{"compound": "cubic potassium sodium zinc fluoride (KNaZn2F6)", "space_group": "Fm-3m, #225", "system": "-1.5% uniaxial strain parallel to [001]", "method": "PW91", "remark": "doubtful", "hole mass (harmonic mean over directions) [m_e]": 1.129}
{"compound": "Ge3Si13", "space_group": "Cm", "system": "-2% uniaxial strain along [100]", "method": "GFN1-xTB (tight binding)", "remark": "doubtful: the gap is so narrow that the bands may be inverted", "hole mass (harmonic mean over directions) [m_e]": 0.271}
{"compound": "trigonal ordered AlSe0.75S0.25", "space_group": "P3m1, #156", "method": "r2SCAN+D4", "hole mass (harmonic mean over directions) [m_e]": 0.577}
{"compound": "FeAsS", "space_group": "P21/c", "system": "+2% biaxial strain in the (100) plane, other dimensions held", "method": "DFT (LDA)", "hole mass (harmonic mean over directions) [m_e]": 1.668}